Calculated properties

## (001) Ti<sub>8</sub>PdZn<sub>3</sub> surface [P4/mmm, tetragonal], Zn-terminated, with Ti, Ti, Zn, Ti and Ti beneath
r²SCAN results
work function φ: 3.90 eV